Computed values

Mo6TlTe8 [R-3], on the lattice of Mo6TlSe8 by DFT (PBEsol) -> density of states within about 0.4 eV of the Fermi level 0.423 states/eV per atom
Pt4SSe7 [P3m1] by rev-vdW-DF2 -> density 9.334 g/cm³, mean distance to the nearest neighbour 2.521 Å, lattice constant a 3.760 Å, lattice constant c 19.83 Å, mean distance from the Pt site to its 6 nearest neighbours 2.524 Å
TiVO4 [P21/m], -3% biaxial strain in the (100) plane by DFT (PBE) (remark: doubtful: the cells may differ in a second way, such as a distortion that only some of them made, so their differences needn't come from the stated change) -> volume 15.4 Å³ per atom
Sr3Hf2ZrO9 [P4/mmm] by DFT (r2SCAN) -> volume 14.0 Å³ per atom
GeSiO4 [P-421m], -1% biaxial strain in the (001) plane by DFT (PBEsol) -> volume 8.5 Å³ per atom
K2PtC2 [P-3m1], +3% uniaxial strain along [11-20], other dimensions held by GLLB-SC (remark: doubtful) -> hole mass (harmonic mean over directions) 0.569 m_e
Cs4BaBr6 [R-3c], +1.2% uniaxial strain along [11-20] by HSE06@PBE -> calculated smallest direct gap 5.361 eV
La2YAl3O9 [Cmmm], +3.6% biaxial strain in the (001) plane, other dimensions held by HSE06@PBE -> calculated band gap 4.52 eV
TiReSi [P-62m], +3% uniaxial strain along [0001], other dimensions held by DFT (r2SCAN) -> lowest optical phonon at the zone centre (negative if imaginary) 142.6 cm⁻¹
GeSi15 [Amm2] by DFT (PBEsol) -> volume 20.3 Å³ per atom
MnNi2Ge [Fm-3m], on the lattice of MnNi2Sb by DFT (r2SCAN) -> density of states within about 0.2 eV of the Fermi level 0.714 states/eV per atom, mean Fermi velocity 4.074 10⁵ m/s, spin polarisation near the Fermi level -38.94 %, elastic constant C11 72.47 GPa, elastic constant C12 84.77 GPa, elastic constant C44 28.44 GPa
HfTaNb4N6 [P3m1] by MACE-MPA-0 (machine-learned potential) -> formation energy -1.14 eV per atom
MoIrO6 [P4/mmm] by DFT (PBE) -> volume 13.7 Å³ per atom
KGaO2 [Fd-3m], at 5 GPa by DFT-LDA -> calculated band gap 2.54 eV
AlBN2 [P3m1] by DFT (r2SCAN) -> mean electron effective mass 0.49 electron masses
Li2CS3 [P6_3/mcm] by MACE-MPA-0 (machine-learned potential) -> shear modulus (Hill average) 21.66 GPa, Young's modulus (Hill average) 55.10 GPa, elastic constant C11 86.04 GPa, elastic constant C12 39.39 GPa, elastic constant C13 15.49 GPa, elastic constant C33 62.08 GPa